Simulation summary

When Y3Mg3CuSn2 (P-62m, #189) is calculated with r2SCAN meta-GGA, the plasma energy is 1.45 eV, the Fermi velocity vF (rms) is 2.58 ×10⁵ m/s, the ρ0λ product is 65.8 ×10⁻¹⁶ Ω m², the minimum plasma frequency is 1.24 eV, the plasma frequency along the direction where it is highest is 1.79 eV and the figure of merit ρλ along the optimal transport axis is 48.4 ×10⁻¹⁶ Ω m².

We ran r2SCAN meta-GGA on Pd8GaSe2 (P-1, #2) and found that its plasma energy is 3.30 eV, its Fermi velocity vF (rms) is 3.86 ×10⁵ m/s, its ρ0λ product is 18.6 ×10⁻¹⁶ Ω m², its minimum plasma frequency is 2.83 eV, its plasma frequency along the direction where it is highest is 3.61 eV and its figure of merit ρλ along the optimal transport axis is 16.0 ×10⁻¹⁶ Ω m².

When HfZrIr (Pnma, #62) is calculated with r2SCAN meta-GGA, the plasma energy is 3.12 eV, the Fermi velocity vF (rms) is 3.22 ×10⁵ m/s, the ρ0λ product is 18.9 ×10⁻¹⁶ Ω m², the minimum plasma frequency is 2.77 eV, the plasma frequency along the direction where it is highest is 3.36 eV and the figure of merit ρλ along the optimal transport axis is 15.9 ×10⁻¹⁶ Ω m².

When La5Zr3N8 (R-3m, #166) is calculated with r2SCAN meta-GGA, the plasma energy is 4.56 eV, the Fermi velocity vF (rms) is 7.01 ×10⁵ m/s, the ρ0λ product is 17.2 ×10⁻¹⁶ Ω m², the minimum plasma frequency is 4.40 eV, the plasma frequency along the direction where it is highest is 4.64 eV and the figure of merit ρλ along the optimal transport axis is 16.7 ×10⁻¹⁶ Ω m².

When ordered W0.25Mo0.75TeS (P-6m2, #187) is calculated with r2SCAN+rVV10, the plasma energy is 0.63 eV, the Fermi velocity vF (rms) is 1.81 ×10⁵ m/s, the ρ0λ product is 253 ×10⁻¹⁶ Ω m², the minimum plasma frequency is 0.01 eV, the plasma frequency along the direction where it is highest is 0.77 eV and the figure of merit ρλ along the optimal transport axis is 169 ×10⁻¹⁶ Ω m².

When Mg6Pd5Cu (Immm, #71) is calculated with r2SCAN meta-GGA, the plasma energy is 7.09 eV, the Fermi velocity vF (rms) is 9.21 ×10⁵ m/s, the ρ0λ product is 9.42 ×10⁻¹⁶ Ω m², the minimum plasma frequency is 6.28 eV, the plasma frequency along the direction where it is highest is 7.57 eV and the figure of merit ρλ along the optimal transport axis is 8.61 ×10⁻¹⁶ Ω m².

We ran r2SCAN meta-GGA on Y4O (Pm-3m, #221) and found that its plasma energy is 2.25 eV, its Fermi velocity vF (rms) is 2.49 ×10⁵ m/s and its ρ0λ product is 26.0 ×10⁻¹⁶ Ω m².

When Mg2AgAu5 (Pbam, #55) is calculated with r2SCAN meta-GGA, the plasma energy is 7.22 eV, the Fermi velocity vF (rms) is 11.0 ×10⁵ m/s, the ρ0λ product is 10.8 ×10⁻¹⁶ Ω m², the minimum plasma frequency is 7.12 eV, the plasma frequency along the direction where it is highest is 7.38 eV and the figure of merit ρλ along the optimal transport axis is 10.4 ×10⁻¹⁶ Ω m².

We ran r2SCAN meta-GGA on Hf2Pd2Au2InAl (P-4m2) and found that its plasma energy is 4.92 eV, its Fermi velocity vF (rms) is 6.34 ×10⁵ m/s, its ρ0λ product is 13.8 ×10⁻¹⁶ Ω m², its minimum plasma frequency is 4.66 eV, its plasma frequency along the direction where it is highest is 5.05 eV and its figure of merit ρλ along the optimal transport axis is 13.4 ×10⁻¹⁶ Ω m².

We ran r2SCAN meta-GGA on Ba2Hg3Pd7O14 (C2/m) and found that its plasma energy is 1.09 eV, its Fermi velocity vF (rms) is 2.29 ×10⁵ m/s, its ρ0λ product is 118 ×10⁻¹⁶ Ω m², its minimum plasma frequency is 0.51 eV, its plasma frequency along the direction where it is highest is 1.37 eV and its figure of merit ρλ along the optimal transport axis is 66.0 ×10⁻¹⁶ Ω m².

When Ba6GaBr5 (C2/m, #12) is calculated with r2SCAN+rVV10, the plasma energy is 2.64 eV, the Fermi velocity vF (rms) is 4.98 ×10⁵ m/s, the ρ0λ product is 35.8 ×10⁻¹⁶ Ω m², the minimum plasma frequency is 2.59 eV, the plasma frequency along the direction where it is highest is 2.74 eV and the figure of merit ρλ along the optimal transport axis is 33.6 ×10⁻¹⁶ Ω m².

We ran r2SCAN meta-GGA on DyNi2Ge2 (I4/mmm) and found that its plasma energy is 4.94 eV, its Fermi velocity vF (rms) is 4.95 ×10⁵ m/s, its ρ0λ product is 11.1 ×10⁻¹⁶ Ω m², its minimum plasma frequency is 4.44 eV, its plasma frequency along the direction where it is highest is 5.80 eV and its figure of merit ρλ along the optimal transport axis is 9.04 ×10⁻¹⁶ Ω m².

We ran r2SCAN meta-GGA on YAgAu4Al2 (R-3m, #166) and found that its plasma energy is 5.76 eV, its Fermi velocity vF (rms) is 8.30 ×10⁵ m/s, its ρ0λ product is 12.8 ×10⁻¹⁶ Ω m², its minimum plasma frequency is 4.23 eV, its plasma frequency along the direction where it is highest is 6.39 eV and its figure of merit ρλ along the optimal transport axis is 10.8 ×10⁻¹⁶ Ω m².

We ran r2SCAN meta-GGA on SrAu8Al4 (I4/mmm, #139) and found that its plasma energy is 5.28 eV, its Fermi velocity vF (rms) is 7.86 ×10⁵ m/s, its ρ0λ product is 14.5 ×10⁻¹⁶ Ω m², its minimum plasma frequency is 5.17 eV, its plasma frequency along the direction where it is highest is 5.50 eV and its figure of merit ρλ along the optimal transport axis is 13.3 ×10⁻¹⁶ Ω m².

When NbRh2Cu (P4/mmm, #123) is calculated with r2SCAN meta-GGA, the plasma energy is 3.80 eV, the Fermi velocity vF (rms) is 5.99 ×10⁵ m/s, the ρ0λ product is 22.3 ×10⁻¹⁶ Ω m², the minimum plasma frequency is 3.55 eV, the plasma frequency along the direction where it is highest is 3.92 eV and the figure of merit ρλ along the optimal transport axis is 21.3 ×10⁻¹⁶ Ω m².

We ran r2SCAN+rVV10 on MgAu4Bi5 (C2/m) and found that its plasma energy is 3.71 eV, its Fermi velocity vF (rms) is 6.70 ×10⁵ m/s, its ρ0λ product is 25.7 ×10⁻¹⁶ Ω m², its minimum plasma frequency is 2.97 eV, its plasma frequency along the direction where it is highest is 4.33 eV and its figure of merit ρλ along the optimal transport axis is 20.2 ×10⁻¹⁶ Ω m².

When La6SbAs2S3 (C2/m, #12) is calculated with r2SCAN+rVV10, the plasma energy is 3.50 eV, the Fermi velocity vF (rms) is 5.87 ×10⁵ m/s, the ρ0λ product is 24.6 ×10⁻¹⁶ Ω m², the minimum plasma frequency is 3.29 eV, the plasma frequency along the direction where it is highest is 3.87 eV and the figure of merit ρλ along the optimal transport axis is 21.0 ×10⁻¹⁶ Ω m².

When HfRhCuZn (I-4m2, #119) is calculated with r2SCAN meta-GGA, the plasma energy is 2.50 eV, the Fermi velocity vF (rms) is 3.96 ×10⁵ m/s, the ρ0λ product is 35.4 ×10⁻¹⁶ Ω m², the minimum plasma frequency is 1.37 eV, the plasma frequency along the direction where it is highest is 2.90 eV and the figure of merit ρλ along the optimal transport axis is 27.5 ×10⁻¹⁶ Ω m².

We ran r2SCAN meta-GGA on Ir6Ga3Sn2B2 (P-62m, #189) and found that its plasma energy is 3.78 eV, its Fermi velocity vF (rms) is 5.79 ×10⁵ m/s, its ρ0λ product is 21.1 ×10⁻¹⁶ Ω m², its minimum plasma frequency is 3.14 eV, its plasma frequency along the direction where it is highest is 4.81 eV and its figure of merit ρλ along the optimal transport axis is 12.4 ×10⁻¹⁶ Ω m².

When TlCuPaS4 (P21/m, #11) is calculated with r2SCAN meta-GGA, the plasma energy is 2.50 eV, the Fermi velocity vF (rms) is 7.02 ×10⁵ m/s, the ρ0λ product is 55.1 ×10⁻¹⁶ Ω m², the minimum plasma frequency is 0.07 eV, the plasma frequency along the direction where it is highest is 4.33 eV and the figure of merit ρλ along the optimal transport axis is 18.4 ×10⁻¹⁶ Ω m².

When Ra2Cu2AmNbO8 (P4/mmm, #123) is calculated with r2SCAN+U, the plasma energy is 0.34 eV, the Fermi velocity vF (rms) is 0.89 ×10⁵ m/s, the ρ0λ product is 486 ×10⁻¹⁶ Ω m², the minimum plasma frequency is 0.09 eV, the plasma frequency along the direction where it is highest is 0.41 eV and the figure of merit ρλ along the optimal transport axis is 333 ×10⁻¹⁶ Ω m².

We ran r2SCAN+rVV10 on CaLaN (P4/nmm) and found that its plasma energy is 3.02 eV, its Fermi velocity vF (rms) is 4.49 ×10⁵ m/s, its ρ0λ product is 25.9 ×10⁻¹⁶ Ω m², its minimum plasma frequency is 1.42 eV, its plasma frequency along the direction where it is highest is 3.56 eV and its figure of merit ρλ along the optimal transport axis is 18.7 ×10⁻¹⁶ Ω m².

We ran r2SCAN meta-GGA on Sc3Zr3MnAs2 (P-62m, #189) and found that its plasma energy is 1.62 eV, its Fermi velocity vF (rms) is 1.60 ×10⁵ m/s, its ρ0λ product is 32.8 ×10⁻¹⁶ Ω m², its minimum plasma frequency is 1.30 eV, its plasma frequency along the direction where it is highest is 2.12 eV and its figure of merit ρλ along the optimal transport axis is 20.8 ×10⁻¹⁶ Ω m².

We ran r2SCAN meta-GGA on Sc2SiAs (Cmcm, #63) and found that its plasma energy is 2.86 eV, its Fermi velocity vF (rms) is 4.56 ×10⁵ m/s, its ρ0λ product is 28.3 ×10⁻¹⁶ Ω m², its minimum plasma frequency is 2.31 eV, its plasma frequency along the direction where it is highest is 3.63 eV and its figure of merit ρλ along the optimal transport axis is 16.7 ×10⁻¹⁶ Ω m².